Computed values

When BaFeO₆ScSr (F-43m) is calculated with TM (remark: doubtful: the gap is so narrow that the bands may be inverted), the electron effective mass is 0.76 m₀.
When Cd₄MgS₄Te (Imm2) is calculated with WC, the electron effective mass is 0.12 m₀.
When Li₂Rb₂Te₄Zr (C222) is calculated with TASK (remark: doubtful), the electron effective mass is 1.42 m₀.
We ran HSE on B6P5As (Cm) (remark: doubtful) and found that its electron effective mass is 0.30 m₀.